Calculated properties

Formula; Space group; Case; Theory; Remark; Result
monoclinic HfTaS2Se2; Pm, No. 6; two-dimensional (2D) nanosheet, 2 layers; optB88-vdW; -; energy of cleavage 0.5 J m-2
WCrB8; C2/m; C substituting for B (site 2 of 4), 6.25% C; r²SCAN; -; DOS near E_F (about ±0.4 eV) 0.135 states/eV per atom
monoclinic In3NP2; Pm, No. 6; C_N (site 2 of 2), 1 in 4; r²SCAN; -; substitution energy E_sub 2.2 eV
ThGe2; Cmmm; (100) surface, 4.0 Å film; r²SCAN; -; "nearest-neighbor distance averaged over all atoms 2.713 Å; separation of the film's two opposite outermost atomic planes 4.456 Å; closest atom–atom distance 2.477 Å"
In9Ga3Se6Te5S; P31m; -; PBE+D3(BJ); -; "density 5.393 g/cm3; nearest-neighbor distance averaged over all atoms 2.661 Å; a-axis lattice constant 7.070 Å; lattice constant c 16.97 Å; mean S–neighbor distance (3 nearest neighbors) 2.535 Å; mean Te–neighbor distance (3 nearest neighbors) 2.817 Å"
monoclinic ordered Ta0.5Nb0.5C; C2/m, No. 12; (100) slab, 6.3 Å film; GGA-PBE; -; DOS near E_F (about ±0.2 eV) 0.420 states/eV per atom
MnCoNi2; F-43m; (110) surface, 4.0 Å film; GGA-PBEsol; -; "nearest-neighbor distance averaged over all atoms 2.354 Å; separation of the film's two opposite outermost atomic planes 2.482 Å; closest atom–atom distance 2.344 Å"
monoclinic CaCdI4; P2/m, No. 10; -; PBE+D3(BJ); -; average spacing between neighboring layers 6.901 Å
WMo2Si6; Immm; -; PW91; -; DOS near E_F (about ±0.2 eV) 0.082 states/eV per atom
wurtzite BP; -; (11-20) slab, 4.7 Å film; PBE+D3(BJ); -; VBM depth below vacuum 5.7 eV
Pb3S2Se; P-3m1; (11-20) surface, 8.4 Å film; GGA-PBE; -; CBM depth below vacuum 3.4 eV
AuAgSb; P4/nmm; Zn substituting for Ag, 1 in 8; LDA; doubtful: it includes the strain energy of another functional's geometry; substitution energy E_sub -0.1 eV
tetragonal ordered Sr0.5Ca0.5F2; P4/mmm, No. 123; Bi_Ca, 1 in 4; PET-OMat-S (machine-learned potential); -; substitution energy E_sub 6.9 eV
rhombohedral ordered Ga0.8Al0.2Sb; R3m, No. 160; -; PBE+D3; -; hole conductivity effective mass (directional harmonic mean) 0.055 m_0
tetragonal Nb4TiN5; I4/mmm, No. 139; (110) slab, 6.6 Å film; r²SCAN; -; DOS near E_F (about ±0.2 eV) 0.572 states/eV per atom
trigonal ordered Mg0.5Zn0.5Te; P3m1, No. 156; (11-20) slab, 6.7 Å film; PW91; -; CBM depth below vacuum 3.3 eV
rhombohedral BiSbSTe2; R3m, No. 160; two-dimensional (2D) nanosheet, 2 layers; PBE+D3(BJ); doubtful; CBM depth below vacuum 4.0 eV
rocksalt GeC; Fm-3m, No. 225; (001) slab, 10.8 Å film; WC; doubtful: it includes the strain energy of another functional's geometry; surface energy 0.9 J m-2
Mo2C; Pbcn; (010) surface, 9.1 Å film; GGA-PBE; -; surface energy 3.0 J m-2
cubic Li2CdPb; Fm-3m, No. 225; Al_Cd, 1 in 8; r²SCAN; doubtful; DOS near E_F (about ±0.4 eV) 0.254 states/eV per atom
FeCo2Ni2; -; (100) thin film, about 11 Å thick (on the ordered crystal's own axes), with Mn for the outermost Co; r²SCAN; -; WF 4.2 eV
MoTaTe4; P-6m2; -; rev-vdW-DF2; -; "a-axis lattice constant 3.606 Å; lattice constant c 13.89 Å"
monoclinic GaAl2N2As; P21, No. 4; (100) slab, 15.5 Å film; HSE06@PBE; -; CBM depth below vacuum 3.5 eV
monoclinic Ti2SiTe6; C2/m, No. 12; -; GGA-PBE; -; "a-axis lattice constant 20.27 Å; lattice constant b 3.739 Å; lattice constant c 6.701 Å; density 5.816 g/cm3; nearest-neighbor distance averaged over all atoms 2.750 Å; angle between the a and c axes of the conventional cell 90.97 deg"